- phi-AgIn2: DFT-LDA average DOS within approximately ±0.4 eV of the Fermi level 0.406 states/eV per atom
- BaAgSb (space group P6_3/mmc): PET-OMat-S (machine-learned potential) stiffness matrix element C44 21.20 GPa, νH 0.238, longitudinal wave speed cL in a polycrystal 3.308 km s⁻¹, transverse sound velocity vt of the polycrystalline aggregate 1.940 km s⁻¹, elastic-constant Debye temperature TD 200.7 K
- MgZrCo2Ni2 (space group P-4m2), 2 + 2 superlattice: rVV10 E_form -0.3 eV atom⁻¹
- PbAt2, two-dimensional (2D) nanosheet: rVV10 electron affinity (EA) 4.1 eV
- RbEuO2 (space group R-3m): MS-PBEl average DOS within approximately ±0.4 eV of the Fermi level 0.598 states/eV per atom, spin polarization near EF 100 %, largest atomic spin magnetic moment 6.068 Bohr magnetons
- Hf2ZrScNb4 (space group Cmm2), (1,1) superlattice: HSE E_form 0.1 eV atom⁻¹
- SrCuO2 (space group Cmcm): r2SCAN+rVV10 (remark: doubtful: it includes the strain energy of another functional's geometry) E_form -2.0 eV atom⁻¹
- Pb2Bi2S5, two-dimensional (2D) nanosheet, 2L, θ = 0°, S aligned over a deeper S atom: rev-vdW-DF2 bilayer E_bind per unit area 0.286 J m⁻²